First-principles data

two-component LDA run on tetragonal Ti5GeSb2 in I4/mcm finished: positron lifetime in the defect-free lattice = 142 ps